First-principles data

When thermal ALD of Ru on Ru(0001) from Ru(CH3)Cp(CO)2, then O2 (doses: 10 Pa for 2 s then 100 Pa for 10 s, with 5 s purges) is calculated with a mean-field microkinetic model on rev-vdW-DF2 (worse than guessing on published processes) (remark: this model missed its lab check; the model has no sink for the precursor's carbon, so any that stays limits growth; rests on which adsorbates are assumed to crowd each other; the precursor may go on decomposing, so the real window may end far lower; the film may be impure), the ALD window lower temperature limit, 50–400 °C scan is 225 °C.

When thermal atomic layer deposition of rhodium on Rh(111) from (1,3-butadiene)(cyclopentadienyl)rhodium with CH₃CH₂I as the first co-reactant and H₂ as the second (doses: 10 Pa for 2 s then 100 Pa for 10 s then 100 Pa for 10 s, with 5 s purges) is calculated with a mean-field microkinetic model on rev-vdW-DF2 (worse than guessing on published processes) (remark: this model missed its lab check; the precursor already loosens a ligand as it lands; the model has no sink for the precursor's carbon, so any that stays limits growth; the precursor may go on decomposing, so the real window may end far lower; the film may be impure; the window has gaps), the ALD window lower temperature limit, 50–400 °C scan is 175 °C.